DFT results

Mo3S4SeTe in Cm, sheet, 2 layers by HSEsol (remark: doubtful) => ionization energy 5.11 eV
HfSnPt<sub>2</sub>S<sub>8</sub>, two-dimensional crystal by r2SCAN+rVV10 => ionization energy 6.58 eV
Ga<sub>3</sub>PAs<sub>2</sub> in Imm2, (100) slab, thickness t = 7.9 Å by DFT-r2SCAN => ionization energy 5.36 eV
chalcopyrite CuGaSe2 in I-42d, (110) surface, 4.0 Å film by DFT-PBE => ionization energy 5.55 eV
SnGe in P6<sub>3</sub>mc, (10-10) slab, H-terminated 7.4 Å slab by DFT (LDA) => ionization energy 4.62 eV
NaBaP in P-62m, (10-10) slab, thickness t = 20.4 Å by PW91 => ionization energy 1.67 eV
CdZnSSe in P3m1, (11-20) surface, 6.0 Å film by DFT (LDA) => ionization energy 6.04 eV
chalcopyrite CuAlSe<sub>2</sub> in I-42d, (110) slab, thickness t = 6.0 Å by DFT-PBE => ionization energy 5.49 eV
InGaTe<sub>5</sub> in I-4, (100) slab, thickness t = 11.9 Å by HSE06@PBE => ionization energy 5.78 eV
rocksalt SrS in Fm-3m, (110) slab, thickness t = 8.5 Å by HSE06@PBE => ionization energy 4.89 eV
BN in Fmm2, two-dimensional crystal, 2 ML by optB88-vdW => ionization energy 6.02 eV
ScAgBr<sub>4</sub> in P2/m, two-dimensional crystal, 2 ML by DFT (LDA) => ionization energy 6.19 eV
LiAlO2 in P41212, (001) surface, 7.9 Å film by WC => ionization energy 6.30 eV
GeSiO<sub>4</sub> in Pmn2<sub>1</sub>, (100) slab, thickness t = 5.6 Å by DFT-PBE => ionization energy 7.69 eV
Pb<sub>2</sub>SSe in R-3m, (11-20) slab, thickness t = 4.3 Å by DFT-HSE06 => ionization energy 5.29 eV
BNbO4 in I41/amd, (110) surface, 8.8 Å film by HSE06@PBE => ionization energy 9.11 eV